| Compound | System | Functional | Remark | Overall energy change of reaction from isolated reactants to isolated products [eV] | Energy required to desorb the gaseous product [eV] |
|---|---|---|---|---|---|
| a-HfO<sub>2</sub> (6.7 OH/nm²) | reaction O-H* + MoCp2H2 → O-MoH2(C5H5)* + CpH (MoCp2H2 = bis(cyclopentadienyl)dihydridomolybdenum), 1.19 nm² cell | ωB97M-V//r2SCAN+rVV10 | not checked against measurements; its electronic state is in doubt; one patch of a glass that a learned potential made | 1.57 | 1.16 |